Computed values

We ran LAK on r2SCAN geometries on a Ga atom (bonded to 5 O; 2.65 Å from the defect) at an O vacancy holding one H (charge -1; as H on metal; the missing O was bonded to 4 Ga; nearest metals Ga at 1.2 Å, Ga at 1.5 Å, Ga at 3.2 Å, Ga at 3.4 Å and Ga at 3.4 Å) in amorphous Ga2O3 (remark: such values missed their lab check; a learned potential made the glass; metals trap two of the electrons, and in HSE06 such forms are almost never as stable as charge +1) and found that its ⁷¹Ga quadrupolar coupling constant C_Q is 23.0 MHz.